Task: estimate the r²SCAN with half a core hole result for an O atom (neighbours Ga at 1.87 Å (which has 4 O), In at 2.15 Å (5 O), In at 2.18 Å (6 O); 2.6 Å from the defect) at an O vacancy (charge +2; the missing O was bonded to 1 In and 2 Ga; nearest metals Ga at 2.2 Å, In at 2.3 Å, Ga at 2.4 Å, Ga at 3.4 Å and Zn at 3.5 Å) in amorphous InGaZnO_x (In/Ga/Zn molar ratio 2/3/1) (broadening = 1 eV, energy calibrated to expt. ZnO peak) (remark: such values missed their lab check; a learned potential made the glass).
Answer: O K-edge absorption onset at a cross section of 0.25 Mb 531.53 eV, centroid energy of the O K-edge absorption spectrum between 528 and 548 eV 538.51 eV, O K-edge XANES peak energy (peak 1 of 4) 532.9 eV, energy of the 2nd of 4 maxima in the oxygen K-edge X-ray absorption spectrum 538.1 eV, hν at O K-edge XAS peak 3 of 4 539.8 eV and O K-edge XANES peak energy (peak 4 of 4) 543.7 eV

Q: What does r²SCAN with a full core hole give for an O atom (neighbours In at 2.11 Å (which has 6 O), In at 2.11 Å (5 O), In at 2.22 Å (5 O), In at 2.46 Å (6 O)) in amorphous In-Zn-O with In:Zn = 5:1 (defect-free quenched configuration #4, spectral broadening 1 eV, measured ZnO peak used as the energy calibration standard) (remark: such values missed their lab check; a learned potential made the glass)?
A: The O K-edge absorption onset at a cross section of 0.25 Mb is 531.34 eV, the centroid energy of the O K-edge absorption spectrum between 528 and 548 eV is 538.01 eV, the O K-edge XANES peak energy (peak 1 of 3) is 532.8 eV, the energy of the 2nd of 3 maxima in the oxygen K-edge X-ray absorption spectrum is 540.1 eV and the hν at O K-edge XAS peak 3 of 3 is 545.8 eV.

Task: estimate the r²SCAN with half a core hole result for an O atom (of a hydroxyl; neighbours Zn at 2.05 Å (which has 5 O), In at 2.20 Å (6 O); H at 0.969 Å; 0.97 Å from the defect) at interstitial H (charge +1; as a hydroxyl; nearest metals Zn at 2.4 Å, In at 2.6 Å, In at 2.8 Å, In at 2.8 Å and In at 3.4 Å) in amorphous In-Zn oxide (In:Zn = 2:1) (1 eV broadening, energy scale calibrated to ZnO's measured peak) (remark: such values missed their lab check; a learned potential made the glass; includes a lasting rearrangement of the glass).
Answer: O K-edge absorption onset at a cross section of 0.25 Mb 532.65 eV, centroid energy of the O K-edge absorption spectrum between 528 and 548 eV 539.60 eV, O K-edge XANES peak energy (peak 1 of 3) 535.4 eV, energy of the 2nd of 3 maxima in the oxygen K-edge X-ray absorption spectrum 537.9 eV and hν at O K-edge XAS peak 3 of 3 540.2 eV

Q: What does r²SCAN with half a core hole give for an O atom (neighbours Ga at 1.81 Å (which has 4 O), Zn at 1.86 Å (4 O), Zn at 1.93 Å (4 O)) in amorphous InGaZnO_x (In/Ga/Zn molar ratio 1/1/4) (defect-free quenched configuration #6, spectral broadening 1 eV, measured ZnO peak used as the energy calibration standard) (remark: such values missed their lab check; a learned potential made the glass)?
A: The O K-edge absorption onset at a cross section of 0.25 Mb is 532.40 eV, the centroid energy of the O K-edge absorption spectrum between 528 and 548 eV is 539.16 eV, the O K-edge XANES peak energy (peak 1 of 3) is 536.5 eV, the energy of the 2nd of 3 maxima in the oxygen K-edge X-ray absorption spectrum is 540.6 eV and the hν at O K-edge XAS peak 3 of 3 is 542.4 eV.

Q: What does LAK with a full core hole on r²SCAN geometries give for an O atom (neighbours In at 2.00 Å (which has 5 O), In at 2.09 Å (5 O), In at 2.12 Å (6 O)) in amorphous InGaZnO_x (In/Ga/Zn molar ratio 10/1/1) (defect-free quenched configuration #7, spectral broadening 1 eV, measured ZnO peak used as the energy calibration standard) (remark: such values missed their lab check; a learned potential made the glass)?
A: The O K-edge absorption onset at a cross section of 0.25 Mb is 531.25 eV, the centroid energy of the O K-edge absorption spectrum between 528 and 548 eV is 538.55 eV, the O K-edge XANES peak energy (peak 1 of 4) is 533.0 eV, the energy of the 2nd of 4 maxima in the oxygen K-edge X-ray absorption spectrum is 536.4 eV, the hν at O K-edge XAS peak 3 of 4 is 542.2 eV and the O K-edge XANES peak energy (peak 4 of 4) is 544.3 eV.

Q: What does LAK with a full core hole on r²SCAN geometries give for an O atom (neighbours Ga at 1.82 Å (which has 5 O), Ga at 1.89 Å (5 O), Ga at 2.04 Å (5 O)) in amorphous In-Ga-O with In:Ga = 1:2 (defect-free quenched configuration #3, spectral broadening 1 eV, measured ZnO peak used as the energy calibration standard) (remark: such values missed their lab check; a learned potential made the glass)?
A: The O K-edge absorption onset at a cross section of 0.25 Mb is 532.74 eV, the centroid energy of the O K-edge absorption spectrum between 528 and 548 eV is 538.95 eV and the O K-edge absorption peak energy (single peak) is 534.8 eV.

Q: What does r²SCAN with half a core hole give for an O atom (neighbours Ga at 2.10 Å (which has 5 O), In at 2.13 Å (6 O), In at 2.15 Å (6 O), In at 2.22 Å (6 O)) in amorphous In-Ga-O with In:Ga = 2:1 (defect-free quenched configuration #5, spectral broadening 1 eV, measured ZnO peak used as the energy calibration standard) (remark: such values missed their lab check; a learned potential made the glass)?
A: The O K-edge absorption onset at a cross section of 0.25 Mb is 531.83 eV, the centroid energy of the O K-edge absorption spectrum between 528 and 548 eV is 538.66 eV, the O K-edge XANES peak energy (peak 1 of 4) is 533.9 eV, the energy of the 2nd of 4 maxima in the oxygen K-edge X-ray absorption spectrum is 536.5 eV, the hν at O K-edge XAS peak 3 of 4 is 539.6 eV and the O K-edge XANES peak energy (peak 4 of 4) is 546.1 eV.

Q: What does r²SCAN with a full core hole give for an O atom (neighbours Ga at 1.89 Å (which has 4 O), Ga at 1.90 Å (4 O), Ga at 2.00 Å (5 O)) in amorphous Ga-Zn-O with Ga:Zn = 2:1 (defect-free quenched configuration #7, spectral broadening 1 eV, measured ZnO peak used as the energy calibration standard) (remark: such values missed their lab check; a learned potential made the glass)?
A: The O K-edge absorption onset at a cross section of 0.25 Mb is 532.78 eV, the centroid energy of the O K-edge absorption spectrum between 528 and 548 eV is 538.51 eV, the O K-edge XANES peak energy (peak 1 of 3) is 534.1 eV, the energy of the 2nd of 3 maxima in the oxygen K-edge X-ray absorption spectrum is 537.2 eV and the hν at O K-edge XAS peak 3 of 3 is 540.3 eV.

Q: What does LAK with a full core hole on r²SCAN geometries give for an O atom (of a hydroxyl; neighbours Zn at 1.96 Å (which has 4 O), Zn at 1.99 Å (4 O), In at 2.18 Å (4 O); H at 1.008 Å; 1.01 Å from the defect) at interstitial H (charge +1; as a hydroxyl; nearest metals Zn at 2.4 Å, Zn at 2.4 Å, In at 2.6 Å, Ga at 2.7 Å and In at 2.9 Å) in amorphous InGaZnO_x (In/Ga/Zn molar ratio 5/1/6) (broadening = 1 eV, energy calibrated to expt. ZnO peak) (remark: such values missed their lab check; a learned potential made the glass)?
A: The O K-edge absorption onset at a cross section of 0.25 Mb is 533.91 eV, the centroid energy of the O K-edge absorption spectrum between 528 and 548 eV is 539.62 eV and the O K-edge absorption peak energy (single peak) is 539.4 eV.

Q: What does r²SCAN with a full core hole give for an O atom (of a hydroxyl; neighbours Ga at 1.85 Å (which has 4 O), Ga at 1.88 Å (4 O); H at 1.028 Å; 1.03 Å from the defect) at interstitial H (charge +1; as a hydroxyl; nearest metals Ga at 2.4 Å, Ga at 2.5 Å, Ga at 2.5 Å, Zn at 2.6 Å and Zn at 2.7 Å) in amorphous Ga-Zn oxide (Ga:Zn = 1:1) (1 eV broadening, energy scale calibrated to ZnO's measured peak) (remark: such values missed their lab check; a learned potential made the glass)?
A: The O K-edge absorption onset at a cross section of 0.25 Mb is 534.23 eV, the centroid energy of the O K-edge absorption spectrum between 528 and 548 eV is 539.75 eV, the O K-edge XANES peak energy (peak 1 of 2) is 535.7 eV and the energy of the 2nd of 2 maxima in the oxygen K-edge X-ray absorption spectrum is 540.0 eV.

Q: What does r²SCAN with a full core hole give for an O atom (neighbours In at 2.11 Å (which has 5 O), In at 2.14 Å (5 O), In at 2.25 Å (5 O), In at 2.55 Å (5 O); 2.35 Å from the defect) at an O vacancy (charge +2; the missing O was bonded to 3 In; nearest metals In at 2.2 Å, In at 2.3 Å, In at 2.4 Å, Ga at 3.6 Å and Ga at 3.8 Å) in amorphous In-Ga oxide (In:Ga = 3:1) (1 eV broadening, energy scale calibrated to ZnO's measured peak) (remark: such values missed their lab check; a learned potential made the glass; includes a lasting rearrangement of the glass)?
A: The O K-edge absorption onset at a cross section of 0.25 Mb is 531.51 eV, the centroid energy of the O K-edge absorption spectrum between 528 and 548 eV is 537.92 eV, the O K-edge XANES peak energy (peak 1 of 2) is 533.1 eV and the energy of the 2nd of 2 maxima in the oxygen K-edge X-ray absorption spectrum is 539.0 eV.

Q: What does LAK with a full core hole on r²SCAN geometries give for the mean spectrum of 56 random O atoms in In₂O₃ in the amorphous phase (no defects present, broadening width 1 eV, energy scale anchored to the peak measured in ZnO) (remark: such values missed their lab check; a learned potential made the glass)?
A: The O K-edge absorption onset at a cross section of 0.25 Mb is 531.46 eV, the centroid energy of the O K-edge absorption spectrum between 528 and 548 eV is 538.22 eV, the O K-edge XANES peak energy (peak 1 of 2) is 533.4 eV and the energy of the 2nd of 2 maxima in the oxygen K-edge X-ray absorption spectrum is 537.9 eV.